Computed values

N12 predicts that Ti3Mo3IrCu [R3] has a DOS within ~0.2 eV of EF of 0.786 states/eV per atom.
PBEsol predicts that SrCsSb [P4/nmm, #129] has an electron band mass of 0.21 m₀.